r²SCAN predicts that C36 Fe2Zr has a states at the Fermi level per eV per atom of its element (Zr 4d) of 0.57 and a states at the Fermi level per eV per atom of its element (Fe 3d) of 0.44. r²SCAN gives Y2NbRu5Si2 in P4/mbm a states at the Fermi level per eV per atom of its element (Y 4d) of 0.20, a states at the Fermi level per eV per atom of its element (Nb 4d) of 0.23, a states at the Fermi level per eV per atom of its element (Ru 4d) of 0.25 and a states at the Fermi level per eV per atom of its element (Si 3p) of 0.18. r2SCAN+rVV10 gives ordered Y3SiTe0.5Se1.5 in C2/m, monoclinic a states at the Fermi level per eV per atom of its element (Y 4d) of 0.47, a states at the Fermi level per eV per atom of its element (Si 3p) of 0.095, a states at the Fermi level per eV per atom of its element (Te 5s) of 0.003, a states at the Fermi level per eV per atom of its element (Te 5p) of 0.076 and a states at the Fermi level per eV per atom of its element (Se 4p) of 0.053. r²SCAN predicts that RuTbSi in Pnma, orthorhombic has a states at the Fermi level per eV per atom of its element (Tb 5d) of 0.73, a states at the Fermi level per eV per atom of its element (Ru 4d) of 0.81 and a states at the Fermi level per eV per atom of its element (Si 3p) of 0.50. r²SCAN predicts that RhMn2Se4 in Cm, monoclinic has a states at the Fermi level per eV per atom of its element (Mn 3d) of 0.33, a states at the Fermi level per eV per atom of its element (Rh 4d) of 0.20 and a states at the Fermi level per eV per atom of its element (Se 4p) of 0.32. r²SCAN predicts that BaAu2As2 in P21/m has a states at the Fermi level per eV per atom of its element (Ba 5d) of 0.21, a states at the Fermi level per eV per atom of its element (Au 5d) of 0.19, a states at the Fermi level per eV per atom of its element (As 4s) of 0.029 and a states at the Fermi level per eV per atom of its element (As 4p) of 0.62. r²SCAN predicts that RhZr4Hf in C2/m, monoclinic has a states at the Fermi level per eV per atom of its element (Hf 5d) of 0.65, a states at the Fermi level per eV per atom of its element (Zr 4d) of 0.83 and a states at the Fermi level per eV per atom of its element (Rh 4d) of 0.32. r²SCAN gives Al3Mg9Ca in C2/m, monoclinic a states at the Fermi level per eV per atom of its element (Ca 3d) of 0.55 and a states at the Fermi level per eV per atom of its element (Al 3p) of 0.39. r2SCAN+rVV10 predicts that NiBi2 in Pnma has a states at the Fermi level per eV per atom of its element (Ni 3d) of 0.44, a states at the Fermi level per eV per atom of its element (Bi 6s) of 0.033 and a states at the Fermi level per eV per atom of its element (Bi 6p) of 0.37. r²SCAN gives Zn3Pt2Mg2 in C2/m, monoclinic a states at the Fermi level per eV per atom of its element (Pt 5d) of 0.18 and a states at the Fermi level per eV per atom of its element (Zn 3d) of 0.009. r²SCAN gives AgMnPtO6 in C2/c a states at the Fermi level per eV per atom of its element (Ag 4d) of 0.49, a states at the Fermi level per eV per atom of its element (Mn 3d) of 0.30, a states at the Fermi level per eV per atom of its element (Pt 5d) of 0.92 and a states at the Fermi level per eV per atom of its element (O 2p) of 0.49. r²SCAN predicts that YMn2P2 in I4/mmm has a states at the Fermi level per eV per atom of its element (Y 4d) of 0.48, a states at the Fermi level per eV per atom of its element (Mn 3d) of 0.70 and a states at the Fermi level per eV per atom of its element (P 3p) of 0.29. r²SCAN gives Pu2H2TeSe in P-3m1, trigonal a states at the Fermi level per eV per atom of its element (Pu 6d) of 0.053, a states at the Fermi level per eV per atom of its element (Pu 5f) of 0.92, a states at the Fermi level per eV per atom of its element (H 1s) of 0.005, a states at the Fermi level per eV per atom of its element (Te 5s) of 0.002, a states at the Fermi level per eV per atom of its element (Te 5p) of 0.079 and a states at the Fermi level per eV per atom of its element (Se 4p) of 0.043. r2SCAN+rVV10 predicts that Bi4I in C2/m has a states at the Fermi level per eV per atom of its element (Bi 6s) of 0.031, a states at the Fermi level per eV per atom of its element (Bi 6p) of 0.27 and a states at the Fermi level per eV per atom of its element (I 5p) of 0.16. r²SCAN gives CoSrN in P42/mmc, tetragonal a states at the Fermi level per eV per atom of its element (Sr 4d) of 0.008, a states at the Fermi level per eV per atom of its element (Co 3d) of 0.15 and a states at the Fermi level per eV per atom of its element (N 2p) of 0.004. r²SCAN predicts that Mo6WV in Cmmm, orthorhombic has a states at the Fermi level per eV per atom of its element (V 3d) of 0.55, a states at the Fermi level per eV per atom of its element (W 5d) of 0.29 and a states at the Fermi level per eV per atom of its element (Mo 4d) of 0.40.